DFT results

Formula & System & Theory & Remark & Result \\
\hline
a-HfO$_{2}$ surface covered with fluorine at 6.7 atoms/nm² & reaction F* + HfCl4 → Cl* + HfFCl3 at a full inhibitor layer of aniline (bound by aniline → aniline*; 3.3 per nm²), less one molecule per cell,, lateral cell area 1.19 nm², under 10 Pa of gas & transition-state theory on ωB97M-V//r2SCAN+rVV10 & not checked against measurements; one patch of a glass that a learned potential made; the slab has a lower form; with estimated vibrations & log10(r$_{net}$ / s⁻¹) per site at 150 °C, competing reactions neglected 4.2; log10(r$_{net}$ / s⁻¹) per site at 250 °C, competing reactions neglected 4.1; log10(r$_{net}$ / s⁻¹) per site at 350 °C, competing reactions neglected 4.1 \\
a-SiO$_{2}$ (4.1 OH/nm²) & reaction [C6H5O]* + HfCl4 → Cl* + [C6H5O]HfCl3 at a full inhibitor layer of phenol (bound by phenol + OH* → C6H5O* + H2O; 4.1 per nm²), less one molecule per cell,, lateral cell area 1.45 nm², under 10 Pa of gas & transition-state theory on ωB97M-V//r2SCAN+rVV10 & not checked against measurements; an unconfirmed saddle; one patch of a glass that a learned potential made; the slab has a lower form; with estimated vibrations & log10(r$_{net}$ / s⁻¹) per site at 150 °C, competing reactions neglected -8.1; log10(r$_{net}$ / s⁻¹) per site at 250 °C, competing reactions neglected -6.8; log10(r$_{net}$ / s⁻¹) per site at 350 °C, competing reactions neglected -5.9 \\
bare Mo(110) & reaction C6H17N2Si* → CH2* + C5H15N2Si* at a full inhibitor layer of bis(dimethylamino)dimethylsilane (bound by SiMe2(NMe2)2 → SiC6H17N2* + ½ H2; 2.0 per nm²), 1.54 nm² cell & transition-state theory on optB88-vdW//r2SCAN+rVV10 & r2SCAN+rVV10 missed its lab check on layers' densities and losses; faster ways of decomposing weren't searched; the product can fall back, so it assumes a further step that takes 1 s; the products may lie far above their lowest places; with estimated vibrations & log10(r$_{net}$ / s⁻¹) per site at 150 °C, competing reactions neglected 2.4; log10(r$_{net}$ / s⁻¹) per site at 250 °C, competing reactions neglected 1.8; log10(r$_{net}$ / s⁻¹) per site at 350 °C, competing reactions neglected 1.4; log10(r$_{net}$ / s⁻¹) per site at 450 °C, competing reactions neglected 1.1 \\
bare W(110) slab & reaction [C6H12BO2]* + HfCl4 → Cl* + [C6H12BO2]HfCl3* at a full inhibitor layer of pinacolborane (bound by HBpin → BC6H12O2* + ½ H2; 2.7 per nm²), lateral cell area 1.48 nm², under 10 Pa of gas & transition-state theory on rev-vdW-DF2//r2SCAN+rVV10 & not checked against measurements; from a constrained structure, not a true saddle; the top may be a constrained point on the way into the layer; with estimated vibrations & log10(r$_{net}$ / s⁻¹) per site at 150 °C, competing reactions neglected -24.2; log10(r$_{net}$ / s⁻¹) per site at 250 °C, competing reactions neglected -19.8; log10(r$_{net}$ / s⁻¹) per site at 350 °C, competing reactions neglected -16.8 \\
bare Pt(111) slab & reaction [C4H7O]* + Ru(tmm)(CO)3 → [C4H7O]Ru(tmm)(CO)2* + CO (Ru(tmm)(CO)3 = tricarbonyl(trimethylenemethane)ruthenium) at a full inhibitor layer of butanal (bound by butanal → C4H7O* + ½ H2; 5.4 per nm²), lateral cell area 1.67 nm², under 10 Pa of gas & transition-state theory on optB88-vdW//r2SCAN+rVV10 & not checked against measurements; from a constrained structure, not a true saddle; the final products' energy is unknown; the reference layer relaxed to a lower form; with estimated vibrations & log10(r$_{net}$ / s⁻¹) per site at 150 °C, competing reactions neglected -48.2; log10(r$_{net}$ / s⁻¹) per site at 250 °C, competing reactions neglected -39.3; log10(r$_{net}$ / s⁻¹) per site at 350 °C, competing reactions neglected -33.3 \\
bare Cu(111) slab & reaction [C2F3O2]* + Ru(tmm)(CO)3 → [C2F3O2]Ru(tmm)(CO)2* + CO (Ru(tmm)(CO)3 = tricarbonyl(trimethylenemethane)ruthenium) at a full inhibitor layer of CF3COOH (bound by CF3COOH → C2O2F3* + ½ H2; 6.1 per nm²), lateral cell area 1.48 nm², under 10 Pa of gas & transition-state theory on optB88-vdW//r2SCAN+rVV10 & not checked against measurements; a higher saddle may lie on the way; a spectator ligand has slipped on or left its metal; with estimated vibrations & log10(r$_{net}$ / s⁻¹) per site at 150 °C, competing reactions neglected -25.9; log10(r$_{net}$ / s⁻¹) per site at 250 °C, competing reactions neglected -21.2; log10(r$_{net}$ / s⁻¹) per site at 350 °C, competing reactions neglected -17.9 \\
bare Ru(0001) slab & reaction Ru(acac)3 → Ru(acac)2* + acac* (Ru(acac)3 = tris(acetylacetonato)ruthenium) at a full inhibitor layer of aniline (bound by aniline → C6H6N* + ½ H2; 1.9 per nm²), less one molecule per cell,, lateral cell area 1.57 nm², under 10 Pa of gas & transition-state theory on optB88-vdW//r2SCAN+rVV10 & not checked against measurements; its electronic state is in doubt; the product can fall back, so it assumes a further step that takes 1 s; with estimated vibrations & log10(r$_{net}$ / s⁻¹) per site at 150 °C, competing reactions neglected -5.8; log10(r$_{net}$ / s⁻¹) per site at 250 °C, competing reactions neglected -4.3; log10(r$_{net}$ / s⁻¹) per site at 350 °C, competing reactions neglected -3.3 \\
hydroxylated w-ZnO(0001) with 5.6 bridging OH nm⁻² & reaction O-H* + Ru(EtCp)2 → O-Ru(EtCp)* + EtCpH (Ru(EtCp)2 = bis(ethylcyclopentadienyl)ruthenium), lateral cell area 1.08 nm², under 10 Pa of gas & transition-state theory on HSE06-D3(BJ)//r2SCAN+rVV10 & r2SCAN+rVV10 missed its lab check on sticking probabilities; a higher saddle may lie on the way; the polar slab has an unscreened field & log10(r$_{net}$ / s⁻¹) per site at 150 °C, competing reactions neglected -13.2; log10(r$_{net}$ / s⁻¹) per site at 250 °C, competing reactions neglected -10.2; log10(r$_{net}$ / s⁻¹) per site at 350 °C, competing reactions neglected -8.7; log10(r$_{net}$ / s⁻¹) per site at 450 °C, competing reactions neglected -7.6 \\
amorphous MoO3 with 4.1 OH per nm² (a model of molybdenum's native oxide), carrying the product of O-H* + MoO2Br2 → O-MoO2Br* + HBr & reaction MoO2Br* + H2 → MoHO2* + HBr, 1.46 nm² cell, gas at 10 Pa & transition-state theory on rev-vdW-DF2//r2SCAN+rVV10 & not checked against measurements; one patch of a glass that a learned potential made; the precursor's own reaction is doubtful & log10(r$_{net}$ / s⁻¹) per site at 150 °C, competing reactions neglected -12.4; log10(r$_{net}$ / s⁻¹) per site at 250 °C, competing reactions neglected -9.6; log10(r$_{net}$ / s⁻¹) per site at 350 °C, competing reactions neglected -7.6; log10(r$_{net}$ / s⁻¹) per site at 450 °C, competing reactions neglected -6.3 \\
Si(100)-(2×1) with two H per dimer, one on each dimer atom & reaction Si-H* + NiCp2 → Si-Ni(C5H5)* + CpH (NiCp2 = bis(cyclopentadienyl)nickel), lateral cell area 1.18 nm², under 10 Pa of gas & transition-state theory on rev-vdW-DF2//r2SCAN+rVV10 & this method missed its lab check on sticking probabilities; a spin crossing wasn't calculated; its electronic state is in doubt & log10(r$_{net}$ / s⁻¹) per site at 150 °C, competing reactions neglected -4.6; log10(r$_{net}$ / s⁻¹) per site at 250 °C, competing reactions neglected -3.9; log10(r$_{net}$ / s⁻¹) per site at 350 °C, competing reactions neglected -3.3; log10(r$_{net}$ / s⁻¹) per site at 450 °C, competing reactions neglected -3.0 \\
pristine C54-TiSi$_{2}$(001) & reaction C4H9S* → C4H8 + SH* at a full inhibitor layer of butanethiol (bound by BuSH → C4H9S* + H*; 5.1 per nm²), in-plane cell area 1.57 nm² & transition-state theory on rev-vdW-DF2//r2SCAN+rVV10 & r2SCAN+rVV10 missed its lab check on layers' densities and losses; the loss may only thin the layer; the slab has a lower form; with estimated vibrations & log10(r$_{net}$ / s⁻¹) per site at 150 °C, competing reactions neglected -4.5; log10(r$_{net}$ / s⁻¹) per site at 250 °C, competing reactions neglected -1.1; log10(r$_{net}$ / s⁻¹) per site at 350 °C, competing reactions neglected 1.3; log10(r$_{net}$ / s⁻¹) per site at 450 °C, competing reactions neglected 3.0 \\
disordered RuO2 layer on Ru(0001), with 3.8 OH per nm² (a model of ruthenium's native oxide) & reaction MoCl5 → MoCl4* + Cl* at a full inhibitor layer of aniline (bound by aniline + OH* → C6H6N* + H2O; 3.8 per nm²), less one molecule per cell,, 1.57 nm² cell, gas at 10 Pa & transition-state theory on r2SCAN+rVV10 & not checked against measurements; from a constrained structure, not a true saddle; its electronic state is in doubt; one patch of a glass that a learned potential made; the product can fall back, so it assumes a further step that takes 1 s; with estimated vibrations & log10(r$_{net}$ / s⁻¹) per site at 250 °C, competing reactions neglected 4.1; log10(r$_{net}$ / s⁻¹) per site at 400 °C, competing reactions neglected 4.1; log10(r$_{net}$ / s⁻¹) per site at 550 °C, competing reactions neglected 2.2 \\